m-Hf0.5Zr0.5O2 (space group P21/c) with substitutional Al at 6.25% and Si at 3.12% of cation sites plus charge-compensating vacancies at 1.56% of O sites, zero stress, one Zr15Hf14Al2SiO63 special quasirandom structure (SQS) / r2SCAN+rVV10 (remark: not checked against measurements; the polar phase is strongly distorted) / energy relative to the polar Pca21 phase -25.3 meV per formula unit